First-principles data

In the lab, unstrained SiC (3C, F-43m) shows a hole mass of 0.45 m_e. According to r²SCAN, 3C-SiC (+1.8% shear deformation between [001] and [110]) has a harmonic mean of the directional hole effective masses of 0.484 mₑ.